1. SnSSe in C2/m, no. 12, 2D slab, thickness 1 layer: PBEsol+D3(BJ) E_vac − E_VBM 6.19 eV
2. ordered Hf0.5Ti0.5Si1.5Ge0.5 in Cm, no. 8, Mo dopant on a Ti site (site 1 of 2), substituted fraction x = 1/4: r²SCAN+rVV10 N(E) within ~0.4 eV of E_F 0.350 states/eV per atom
3. CaMg3H8 in Immm, no. 71, neutral missing Mg atom (site 2 of 2), vs. pure elements, 24 atoms/cell: PBE (remark: doubtful: it includes the strain energy of another functional's geometry) E_form 2.90 eV
4. SnSiO4 in P-421m, (001) surface, 11.9 Å film: SCAN WF 5.38 eV
5. 2H-zinc sulfide, (11-20) surface, 3.8-Å-thick slab: HSE06@PBE E_vac − E_VBM 7.16 eV [observed: ZnS (phase not stated): ionisation energy = 7.6 eV]
6. Sn2SiGe3 in P3m1, no. 156, (11-20) surface, H-capped slab of thickness 8.4 Å: r2SCAN E_vac − E_VBM 4.65 eV
7. TiNbP2 in Imm2, no. 44: MACE-MPA-0 (machine-learned potential) volume 15.3 A^3/atom
8. HfSnS2Se2 in P2/m, no. 10, neutral missing Se atom, +0.5% biaxial (100) strain, 24-atom supercell, elemental reference states: LDA (remark: doubtful: it includes the strain energy of another functional's geometry) E_form 1.04 eV
9. LaRhGe3 in I4mm, no. 107, (100) surface, 4.4-Å-thick slab: r2SCAN γ_surf 1.07 J m-2
10. Ba2ZrPbO6 in P4/mmm, no. 123: PBE volume 15.7 A^3/atom
11. TiTaSi4 in F222, (110) surface, 8.3 Å film: PBEsol WF 4.28 eV
12. wurtzite CdS in P63mc, Sb substituting for Cd, 25% Sb: PBEsol average of the 4 shortest interatomic distances from the doping site 2.798 Å, change in cell volume per atom 0.390 %
13. ordered PtS0.5SeTe0.5 in Cm, no. 8, neutral antisite Te on the Pt sublattice (next to 1 S, 3 Se and 2 Te), 36-site supercell: PBEsol mean radial shift ⟨Δr⟩ of the defect's first neighbours (negative if inward) 0.206 Å, largest displacement of a host atom 0.345 Å
14. MgAg2Al in Fm-3m, no. 225, neutral missing Ag atom, vs. pure elements, 32 atoms/cell: PBE (remark: doubtful) E_form 0.40 eV
15. CoCu3 in R-3m, no. 166: MEAM (force field) G_VRH 57.57 GPa, Young's modulus (Voigt–Reuss–Hill average) 154.8 GPa, elastic constant C11 263.3 GPa, elastic constant C12 124.3 GPa, elastic constant C13 112.6 GPa, elastic constant C33 264.1 GPa
16. ordered GaTe0.5Se0.5 in Cm, no. 8, Sb dopant on a Te site (site 2 of 3), substituted fraction x = 1/9: PBE+D3(BJ) (remark: doubtful) total magnetization of the cell 0.498 Bohr magnetons, largest on-site spin moment 0.084 Bohr magnetons
17. NbMoSe4 in P-6m2, no. 187, vanadium dopant on a Mo site, substituted fraction x = 1/4: optB88-vdW (remark: doubtful: the cells may differ in a second way, such as a distortion that only some of them made, so their differences needn't come from the stated change) N(E) within ~0.4 eV of E_F 0.510 states/eV per atom
18. ScAl5N6 in C2/m, no. 12, (010) surface, 13.2-Å-thick slab: vdW-DF-cx electron affinity (EA) 3.83 eV
19. Mn3Co2IrGe6 in Cmmm, no. 65: r2SCAN (remark: doubtful: it includes the strain energy of another functional's geometry) mixing enthalpy with respect to P6/mmm MnCoGe2 and P6/mmm MnIrGe2 -22.98 meV per atom
20. HgSbS2Cl in Pnma: PBE volume 25.4 A^3/atom
21. δ′-niobium nitride, (10-10) surface, 7.7-Å-thick slab: PBEsol (remark: doubtful: it includes the strain energy of another functional's geometry) γ_surf 2.58 J m-2
22. Sr3SeTe2 in P-6m2: mBJ calculated widest DOS gap near the Fermi level E_F 2.725 eV, calculated E_LUMO − E_HOMO 2.725 eV
23. AuCuO in Cmme, no. 67: LDA unit-cell parameter c 4.173 Å
24. Ga4P3N in P-43m, no. 215, neutral antisite Ga on the P sublattice, vs. pure elements, 32 atoms/cell: PBE E_form 1.95 eV
25. Pt6Se5STe6 in P31m, no. 157: r2SCAN (remark: doubtful) N(E) within ~0.4 eV of E_F 0.323 states/eV per atom
26. ordered Ge0.5Si0.5O2 in Cmmm, no. 65, (100) surface, 6.1-Å-thick slab: HSE06@PBE calculated min. direct gap 4.925 eV
27. Ga6P5As in P3m1, no. 156, neutral antisite As on the P sublattice (site 2 of 5), 36-site supercell: HSE06@PBE calculated widest DOS gap near the Fermi level E_F 2.016 eV, calculated E_LUMO − E_HOMO 2.016 eV
28. ordered In0.4Ga0.4Al0.2As in R3m, no. 160, (11-20) surface, 8.3-Å-thick slab: SevenNet-0 (machine-learned potential) γ_surf 0.44 J m-2
29. ZnSiN2 (zinc silicon nitride) in R3m, no. 160, (11-20) surface, 9.3-Å-thick slab: PBE γ_surf 0.93 J m-2
30. CoFe in P-6m2, no. 187: PBE net magnetic moment μ 2.06 μB per atom [observed: CoFe (CsCl type (B2), Pm-3m): saturation moment per atom = 2.35 μB (atomically ordered)]
31. NiPdPt2Co4O8 in C2/m, no. 12: MACE-MPA-0 (machine-learned potential) volume 10.8 A^3/atom
32. umangite (Cu3Se2), (100) surface, 12.5-Å-thick slab: PBEsol γ_surf 1.15 J m-2